barium monosilicide(010) surface (space group Cmcm, no. 63) by r2SCAN → adsorption energy of intact N<sub>2</sub> (r²SCAN) -0.37 eV
Y4Ga2N (space group I4/mmm), (001) surface by r2SCAN → adsorption energy of intact N<sub>2</sub> (r²SCAN) -1.00 eV
Al<sub>3</sub>Co<sub>4</sub>Ge(110) surface (space group Im-3m, no. 229) by r2SCAN → adsorption energy of intact N<sub>2</sub> (r²SCAN) -0.71 eV
BaAu2 (space group P6/mmm), (10-11) surface by r2SCAN → adsorption energy of intact N<sub>2</sub> (r²SCAN) -0.15 eV
W2CoB2 (space group Immm), (112) surface by r2SCAN → adsorption energy of intact N<sub>2</sub> (r²SCAN) -0.81 eV
phi-Al<sub>10</sub>Mn<sub>3</sub>(0001) surface by r2SCAN → adsorption energy of intact N<sub>2</sub> (r²SCAN) -0.13 eV
Co<sub>2</sub>GaTa(110) surface (space group Fm-3m, no. 225) by r2SCAN → adsorption energy of intact N<sub>2</sub> (r²SCAN) -1.59 eV
Ca<sub>4</sub>Ge<sub>2</sub>O(010) surface (space group P2<sub>1</sub>/m, no. 11) by r2SCAN → adsorption energy of intact N<sub>2</sub> (r²SCAN) -0.93 eV
Rb2Zr3Te6 (space group C2/m), (001) surface by r2SCAN → adsorption energy of intact N<sub>2</sub> (r²SCAN) -0.12 eV
IrY<sub>2</sub>(001) surface (space group Pnma, no. 62) by r2SCAN → adsorption energy of intact N<sub>2</sub> (r²SCAN) -1.62 eV
CuHf<sub>3</sub>O(130) surface (space group Cmcm, no. 63) by r2SCAN → adsorption energy of intact N<sub>2</sub> (r²SCAN) -2.98 eV
chromium gallium carbide(10-10) surface (space group P6<sub>3</sub>/mmc, no. 194) by r2SCAN → adsorption energy of intact N<sub>2</sub> (r²SCAN) -0.79 eV